First-principles data

LDA on r²SCAN+rVV10 geometries run on isolated slab with 5 metal-atom layers built from bulk P42/nmc Hf₀.₅Zr₀.₅O₂ in the (101) orientation, Miller indices referred to a 3.6 × 3.6 × 5.2 Å cell, alternating Hf and Zr planes, 3 H₂O adsorbed per 45 Å² cell on each surface (remark: not checked against measurements; it may have no barrier to the lower form; sensitive to the arrangement of H; only metastable) finished: magnitude of the difference between its faces' vacuum levels = 0.07 eV